Simulation summary

At the PBEsol level, a cluster of 3 Sn atoms on a 4H-SiC(0001) surface whose top-layer Si atoms are each terminated by a single H (unreacted with the surface) (remark: the same calculation in r2SCAN+rVV10 missed its lab check) shows an energy of the heaped or upright form less the flat-lying form of -0.04 eV.

According to rev-vdW-DF2, a 6-atom Re cluster on monolayer MoTe2 (unreacted with the surface) (remark: the same calculation in r2SCAN+rVV10 missed its lab check; rests on an intact structure that is metastable against reacting with the surface) has an energy of the heaped or upright form less the flat-lying form of -3.02 eV.

At the rev-vdW-DF2 level, Sn3 adsorbed on single-layer 1T-SnS2 (unreacted with the surface) (remark: the same calculation in r2SCAN+rVV10 missed its lab check) shows an energy of the heaped or upright form less the flat-lying form of 0.98 eV.

According to r2SCAN+rVV10, a 5-atom Pt cluster on the bare NiAl(110) surface (unreacted with the surface) (remark: this method missed its lab check; a larger cell may hold a lower, longer shape; rests on an intact structure that is metastable against reacting with the surface) has an energy of the heaped or upright form less the flat-lying form of 1.19 eV.

According to rev-vdW-DF2, a 6-atom Bi cluster on the bare MgO(100) surface (unreacted with the surface) (remark: the same calculation in r2SCAN+rVV10 missed its lab check; the flat form isn't level) has an energy of the heaped or upright form less the flat-lying form of -1.55 eV.

According to r2SCAN+rVV10, a 6-atom Nb cluster on the bare m-HfO2(-111) surface (unreacted with the surface) (remark: this method missed its lab check; the flat form isn't level) has an energy of the heaped or upright form less the flat-lying form of -0.96 eV.

According to PBEsol, Zn_6 cluster on 1L-MoSe2 (unreacted with the surface) (remark: the same calculation in r2SCAN+rVV10 missed its lab check; a larger cell may hold a lower, longer shape) has an energy of the heaped or upright form less the flat-lying form of 0.27 eV.

At the r2SCAN+rVV10 level, a 4-atom Mn cluster on bare β-Si3N4(0001) (unreacted with the surface) (remark: this method missed its lab check; an atom lies within the surface; its magnetic state differs between methods; the surface is metastable, as it has a lower form; the flat form isn't level) shows an energy of the heaped or upright form less the flat-lying form of 0.64 eV.

According to r2SCAN+rVV10, a 4-atom Ta cluster on the bare RuAl(110) surface (unreacted with the surface) (remark: this method missed its lab check; the slab's magnetism may be an artefact) has an energy of the heaped or upright form less the flat-lying form of 2.10 eV.

According to HSE06+D3(BJ)//r2SCAN+rVV10, an adsorbed Zn 6-mer on clean rutile-type TiO2(110) (unreacted with the surface) (remark: the same calculation in r2SCAN+rVV10 missed its lab check; the program warned about an electronic state; depends on the slab's thickness; the flat form isn't level) has an energy of the heaped or upright form less the flat-lying form of 0.10 eV.

At the HSE06+D3(BJ)//r2SCAN+rVV10 level, 6 Nb atoms clustered on an α-cristobalite SiO2(101) surface having 4.9 single surface hydroxyls (one OH per Si) per nm² (unreacted with the surface) (remark: the same calculation in r2SCAN+rVV10 missed its lab check; rests on an intact structure that is metastable against reacting with the surface; the program warned about an electronic state; the flat form isn't level) shows an energy of the heaped or upright form less the flat-lying form of -2.80 eV.

According to PBEsol, 6-atom Nb nucleus on an Ir(111) substrate (unreacted with the surface) (remark: the same calculation in r2SCAN+rVV10 missed its lab check) has an energy of the heaped or upright form less the flat-lying form of 1.09 eV.

At the r2SCAN+rVV10 level, Pt_3 on W(110)-(2×1)-O (0.5 ML, threefold hollow sites) (unreacted with the surface) (remark: this method missed its lab check; rests on an intact structure that is metastable against reacting with the surface) shows an energy of the heaped or upright form less the flat-lying form of 2.11 eV.

At the PBEsol level, Sb_5 on Si(100)-(2×1) fully terminated by H at one H per dimer atom (unreacted with the surface) (remark: the same calculation in r2SCAN+rVV10 missed its lab check; the flat form isn't level) shows an energy of the heaped or upright form less the flat-lying form of -1.19 eV.

At the PBEsol level, a 4-atom Nb nanocluster on the clean (10-10) face of wurtzite-type ZnO (unreacted with the surface) (remark: the same calculation in r2SCAN+rVV10 missed its lab check; rests on an intact structure that is metastable against reacting with the surface; the flat form isn't level) shows an energy of the heaped or upright form less the flat-lying form of 0.35 eV.

At the PBEsol level, a 4-atom Nb cluster on bare TaC(100) (unreacted with the surface) (remark: the same calculation in r2SCAN+rVV10 missed its lab check) shows an energy of the heaped or upright form less the flat-lying form of 3.45 eV.

According to r2SCAN+rVV10, a 6-atom Al cluster on the bare RuO2(110) surface (unreacted with the surface) (remark: this method missed its lab check; a larger cell may hold a lower, longer shape; rests on an intact structure that is metastable against reacting with the surface; the slab's magnetism may be an artefact) has an energy of the heaped or upright form less the flat-lying form of 0.89 eV.

According to RPBE, 5-atom Sb nucleus on an Al(111) substrate (unreacted with the surface) (remark: the same calculation in r2SCAN+rVV10 missed its lab check) has an energy of the heaped or upright form less the flat-lying form of 0.30 eV.

At the PBEsol level, a 3-atom Cu cluster on TiN(111), with a full layer of NH in the places of the next N (unreacted with the surface) (remark: the same calculation in r2SCAN+rVV10 missed its lab check; an idealized termination) shows an energy of the heaped or upright form less the flat-lying form of -0.41 eV.

According to rev-vdW-DF2, a 3-atom Fe cluster on the bare GaAs(110) surface (unreacted with the surface) (remark: the same calculation in r2SCAN+rVV10 missed its lab check; an atom lies within the surface; rests on an intact structure that is metastable against reacting with the surface; its magnetic state differs between methods) has an energy of the heaped or upright form less the flat-lying form of -0.32 eV.

According to r2SCAN+rVV10, Pd5 on θ-TaN(0001) terminated by a full NH layer in place of the next N (unreacted with the surface) (remark: this method missed its lab check; a lower flat form between the capping groups may have been missed; the program warned about an electronic state; the slab's magnetism may be an artefact; an idealized termination) has an energy of the heaped or upright form less the flat-lying form of -1.56 eV.

At the RPBE level, a 4-atom Sb cluster on the bare ZrN(100) surface (unreacted with the surface) (remark: the same calculation in r2SCAN+rVV10 missed its lab check; the program warned about an electronic state) shows an energy of the heaped or upright form less the flat-lying form of 0.82 eV.

According to r2SCAN+rVV10, 5-atom Sb nucleus on a Pt(111) substrate (unreacted with the surface) (remark: this method missed its lab check; a larger cell may hold a lower, longer shape; the program warned about an electronic state) has an energy of the heaped or upright form less the flat-lying form of 2.69 eV.

At the PBEsol level, a 3-atom Sb cluster on Ru(0001), with a quarter layer of O in hcp hollows (2×2) (unreacted with the surface) (remark: the same calculation in r2SCAN+rVV10 missed its lab check) shows an energy of the heaped or upright form less the flat-lying form of 2.59 eV.

At the r2SCAN+rVV10 level, In_4 on Mo(110)-(2×1)-O (0.5 ML, threefold hollow sites) (unreacted with the surface) (remark: this method missed its lab check) shows an energy of the heaped or upright form less the flat-lying form of 0.63 eV.

At the RPBE level, 6-atom Zn nucleus on a Cu(111) substrate (unreacted with the surface) (remark: the same calculation in r2SCAN+rVV10 missed its lab check; a larger cell may hold a lower, longer shape) shows an energy of the heaped or upright form less the flat-lying form of 0.03 eV.